DFT results

| compound | symmetry | system | functional | result |
|---|---|---|---|---|
| cubic GaAs | F4̄3m | interstitial Be at the core of the 30° Shockley partial dislocation with As core atoms, Burgers vector 1/6⟨112⟩, line along ⟨110⟩, glide plane (111), core structure: glide set, with its core atoms paired along the line, one defect per 16.0 Å of line | DFT (r2SCAN) | dNN(Be) at the dislocation core, q = 0 2.11 Å; q_Löwdin(Be) at the dislocation core, defect charge q = 0 1.36 e; separation between the most favourable binding site and the centre of the dislocation core in charge state 0 1.1 Å; excess Voronoi volume of its most stable site in the clean dislocation core, for charge state 0 3.0 % |
| hexagonal SiC | P6₃mc | substitutional Be on the Si site at the C core of the basal 30° Shockley partial dislocation, 4H polytype, Burgers vector 1/3⟨1-100⟩, line along ⟨11-20⟩, glide plane (0001), core structure: glide set, with its core atoms paired along the line, one defect per 12.3 Å of line | DFT (r2SCAN) | dNN(Be) at the dislocation core, q = -1 1.78 Å; q_Löwdin(Be) at the dislocation core, defect charge q = -1 1.49 e; Hirshfeld-projected atomic moment of beryllium at the dislocation core for defect charge -1 0.03 Bohr magnetons; separation between the most favourable binding site and the centre of the dislocation core in charge state -1 1.8 Å; excess Voronoi volume of its most stable site in the clean dislocation core, for charge state -1 11.6 % |